Simulation summary

When an In atom (bonded to 5 O; to 4 O without the defect; 2.86 Å from the defect) at interstitial H (charge -1; as a hydroxyl; nearest metals Ga at 2.3 Å, Ga at 2.8 Å, In at 2.9 Å, Zn at 2.9 Å and In at 3.3 Å) in amorphous In-Ga-Zn oxide (In:Ga:Zn = 2:2:1) is calculated with r²SCAN (remark: such values missed their lab check, which had only other elements; a learned potential made the glass; metals trap two of the electrons, and in HSE06 such forms are almost never as stable as charge +1; includes a lasting rearrangement of the glass), the ¹¹⁵In quadrupolar coupling constant C_Q is -214 MHz and the electric field gradient asymmetry parameter is 0.41. When an O atom (bonded to 4 In; 3.28 Å from the defect) at an O vacancy (charge +2; the missing O was bonded to 1 In, 1 Ga and 2 Zn; nearest metals Zn at 2.2 Å, Zn at 2.4 Å, In at 2.4 Å, Ga at 3.0 Å and In at 3.6 Å) in amorphous form of InGaZnO4 is calculated with LAK on r²SCAN geometries (remark: such values missed their lab check; a learned potential made the glass; includes a lasting rearrangement of the glass), the ¹⁷O C_Q is -2.53 MHz. When an extra Na atom in amorphous GeO2 (charge +1, Fermi level at mid-gap, mean over cells' lowest sites) is calculated with r²SCAN (remark: not checked against measurements; a learned potential made the glass), the insertion energy relative to bulk Na is -3.38 eV and the E_sol vs. isolated Na atom is -4.46 eV. We ran RPBE-D3(0) on r²SCAN+rVV10 geometries on one F atom on free-standing monolayer 1H-MoS2 with O in place of one S of the upper face (remark: r2SCAN+rVV10 missed the one such barrier measured; the atom probably desorbs more easily than it passes; partly strain, at r2SCAN+rVV10's lattice constant) and found that its barrier to pass through the sheet from where it lands (from above) is 3.45 eV and its barrier to pass through the sheet from where it lands (from below) is 3.45 eV. When Ni on Pt(111) in pseudomorphic registry is calculated with RPBE (remark: the same calculation in r2SCAN+rVV10 missed its lab check on wetting), the energy change per atom on transferring metal from its unstrained bulk to monolayer 1 (negative when it wets) is 0.28 eV, the layer 2 addition energy per atom, relative to the equilibrium bulk metal is 0.13 eV, the layer 3 addition energy per atom, relative to the equilibrium bulk metal is 0.29 eV, the excess surface energy of the monolayer-covered substrate over the bare substrate, bulk-metal reference is 0.66 J m⁻², the per-atom atomization energy of the first adsorbed monolayer, to free atoms and the bare substrate is 3.85 eV and the subsurface burial energy of the first monolayer, per atom (negative if burial is favored) is -0.61 eV. We ran RPBE ΔSCF on r²SCAN+rVV10 geometries on a C atom (in CH3; bonded to 3 H, and to 3 Ru of the surface) of reacted AlMe3 (split into C2H6Al (on O and Ru) and CH3 (on Ru)) on Ru(0001) with one hcp-bound O atom per four top-layer Ru atoms (2×2 periodicity) (θ = 0.99 nm⁻²) (remark: its lab check passed, but had no case like this; other products may be lower) and found that its C 1s core-electron binding energy (CEBE) from E_F on a scale anchored to one measured line is 283.93 eV. We ran HSE06 at r²SCAN's lattice on C_i in monoclinic HfO2 in P2_1/c (charge +2, C1 symmetry, local vibrational mode: the 3rd highest of 3, mostly of atoms other than the defect's C) (remark: its lab check passed, but had no case like this; may lie within the host's longitudinal optical band) and found that its harmonic frequency is 856 cm-1. We ran PBE0-D3(BJ)//ωB97X-D3(BJ) on Cl-atom loss on electron ionization of gaseous CClI3 (products: CI3⁺ + Cl + 2 e⁻) and found that its thermochemical onset at 0 K is 10.20 eV. When an O atom (neighbours Zn at 1.87 Å (which has 4 O), In at 2.12 Å (5 O), In at 2.15 Å (6 O), Zn at 2.23 Å (5 O); 2.39 Å from the defect) at interstitial H (charge 0; as H on metal; nearest metals Zn at 1.8 Å, Ga at 2.7 Å, Zn at 2.9 Å, In at 2.9 Å and In at 3.2 Å) in a-InGaZnO (In:Ga:Zn = 1:1:2) is calculated with LAK on r²SCAN geometries (remark: a learned potential made the glass; the structure isn't a minimum in HSE06; this form is never the stable one in HSE06), the s-channel spin population in the atom's projector augmented-wave sphere is 0.006 electrons and the p-orbital spin population in the atom's PAW sphere is 0.071 electrons. When Li_Al in AlN (defect charge of -2) is calculated with PBEsol, the smallest eigenvalue of the on-site force-constant matrix of Li is 5.3 eV/Å², the on-site force constant of Li along the intermediate principal axis is 6.2 eV/Å² and the on-site spring constant k_max of lithium in the direction of greatest stiffness is 6.2 eV/Å². We ran HSE06 on the B_C-V_C complex in 4H-SiC (minimum-energy configuration at every charge state) (remark: not checked against measurements) and found that its hydrostatic strain-induced shift in formation energy for charge state q = 0 at ΔV/V = -1.5% is 65 meV, its hydrostatic strain-induced shift in formation energy for charge state q = 0 at ΔV/V = +1.5% is -76 meV, its formation energy at -2% (001) biaxial strain relative to the unstrained crystal, q = 0 is -59 meV, its formation energy at +2% (001) biaxial strain relative to the unstrained crystal, q = 0 is -211 meV, its E_form(ε = -1%) − E_form(ε = 0), uniaxial σ ∥ [100], q = 0, lowest-energy orientation is -69 meV and its E_form(ε = +1%) − E_form(ε = 0), uniaxial σ ∥ [100], q = 0, lowest-energy orientation is -74 meV. We ran r²SCAN-D4//PBE0-D3(BJ) on the gas-phase reaction Te(OEt)2 + NH3 → Te(NH2)(OEt) + EtOH (remark: not checked against measurements) and found that its heat of reaction at 298 K (ΔH, negative if exothermic) is 12.1 kJ/mol.